First-principles data

crystal	symmetry	theory	B_0 [GPa]
Hf2Al	P63/mmc, hexagonal	SevenNet-l3i5 (machine-learned potential)	106
Pt4Al7Sn	P-43m	GGA-PBEsol	138
CaPd2Ag4	I4/mmm, tetragonal	GGA-PBEsol	108
Na3VS3Se	R3m	MACE-MPA-0 (machine-learned potential)	9
Ca2CdTeO6	R3, rhombohedral	SevenNet-l3i5+D3(BJ) (machine-learned potential)	110
Ti2Au	I4/mmm	AM05	148
Ga3In2Bi5	I-4m2, tetragonal	GGA-PBEsol	39
CaLaTi4Ir6	I4/mmm	GGA-PBEsol	174
Rb2LaBiTe2S2	P2/m	PET-OMAD-S (machine-learned potential)	28
cubic antiperovskite Sr3SiO	Pm-3m	GGA-PBEsol	53
KGeAs	P3m1, trigonal	PET-OMat-S (machine-learned potential)	28
CaBr2Cl2	P-1, triclinic	PET-MAD-S 1.6 (machine-learned potential)	15
Ag3Al5	P-6m2	HSE	88
Y2CdCu	P4/mmm, tetragonal	PET-MAD-S 1.6 (machine-learned potential)	62
L11 PtPd	R-3m	r²SCAN	232
ZrAuZn4	P6/mmm	GGA-PBEsol	123